OH-terminated α-cristobalite SiO2(101) with 4.9 OH nm⁻² as single silanols, reaction B-O-H* + GaMe3 → B-O-GaMe2* + CH4 (next cycle's ligand exchange; following O-H* + BCl3 → O-BCl2* + HCl and then O-BCl2* + H2O → O-BCl(OH)* + HCl and then O-BCl(OH)* + H2O → O-B(OH)2* + HCl; the grafted B is bonded to one O of the surface), 1.63 nm² cell by r2SCAN+rVV10 => zero-point correction to the barrier height measured from the adsorbed reactants -0.11 eV, ZPE contribution to the barrier height measured from the separated reactants -0.05 eV, zero-point vibrational energy (ZPVE) correction to the adsorption energy prior to reaction 0.06 eV, ΔZPE (separated reactants → separated products) -0.01 eV
the aqueous cleavage of the Si-O bond of Si(OSiH3)3-OH (a cluster model of SiO2) by water (helped by acetic acid), 3 further explicit waters, etchant at 1 mol/L, associative path by LC-ωPBE-D3(BJ)/SMD//B3LYP-D4 (remark: this method missed its lab check) => Gibbs free energy of the reactant complex relative to the separated reactants at 25 °C 7.5 kJ/mol, Gibbs free energy change at 25 °C from the separated reactants to transition state 1 (Si-O bond-forming step) 56.6 kJ/mol, Gibbs free energy change for forming the intermediate adduct from the separated reactants at 25 °C 51.5 kJ/mol, ΔG(TS2, Si–O cleavage + 2 H transfers) vs. separated reactants at 25 °C 67.1 kJ/mol, ΔGPC relative to isolated reactants (T = 25 °C) 17.0 kJ/mol
molybdenite (MoS2) in P63/mmc, sulfur vacancy paired with nitrogen replacing sulfur, 2H polytype, at the measured lattice, charge 0, Cs but nearly C3v symmetry, local vibrational mode: the highest of 3 by r2SCAN => harmonic frequency 691 cm-1, ν̃_harm (¹⁴N → ¹⁵N at the defect's N) 670 cm-1
β-phase Si3N4 (0001) surface with areal densities of 6.0 NH2/nm² and 6.0 NH/nm², band of the symmetric N-H stretch of weakly hydrogen-bonded NH2 bonded to Hf and Si (2 modes per cell) at the reacting site after the step N-H* + N-HfCl3* → (N)2HfCl2* + HCl (earlier: HfCl4 binds at N-H and loses Cl as HCl), 1.5 nm² cell by r2SCAN+rVV10 (remark: the product may have lower forms) => mean bond distance of the stretching bonds 1.020 angstrom, interatomic force constant along the bond axis, from the Cartesian Hessian 38.9 eV/Å², HB length (H...N) 2.25 angstrom
reaction IrCl3(g) + SiH2Cl2(g) → Ir(SiHCl2)Cl2(g) + HCl(g) by PW6B95-D3(BJ)//ωB97X-D3(BJ) (remark: not checked against measurements; strong spin-orbit coupling is left out) => ΔH_rxn at 298 K -91.9 kJ/mol
HfO2/SiO2 on a (110)-oriented silicon substrate, O atom (bonded to 3 Hf at 2.01 to 2.21 Å; 2.9 Å from the defect's centre; 2.9 Å into the amorphous HfO2 from the SiO2/HfO2 interface nearest the channel's upper face) at an O vacancy (charge 0; 3.5 Å into the amorphous HfO2 from the SiO2/HfO2 interface nearest the channel's upper face) in a stack by HSE06 ΔSCF (remark: atoms' shifts narrowly missed their lab check; one small model of the interface; includes this model's interface dipole; not converged with the cell's size) => O 1s core-level shift relative to the mean binding energy inside the defect-free amorphous SiO2 on the channel's upper face -1.86 eV
reaction Ru(CH2CHCHCH2)(PhEt)* + O* → Ru(cyclo[C(CHCH3)CHCHCHCHCH])(CH2CHCHCH2)* + OH* on Ru(0001), PhEt: ethylbenzene by optB88-vdW//rev-vdW-DF2 (remark: this method puts whole depositions too far uphill; a bond is so stretched that an adsorbate may be little more than its pieces; an adsorbate's ring lies on the surface, and has nearly left its metal) => reaction energy for separately adsorbed reactants and products -0.21 eV
solid Al2Ni(acac)4(OiPr)4, molecular crystal, space group Ccce, 2 formula units per primitive cell by PBE0-D4//rev-vdW-DF2 (remark: the same calculation in rev-vdW-DF2 missed its lab check on differences between like compounds) => static sublimation energy without vibrational contributions 162.3 kJ/mol, latent heat of sublimation at 298 K 160.1 kJ/mol, dispersion component (D4) of the static energy of sublimation 198.5 kJ/mol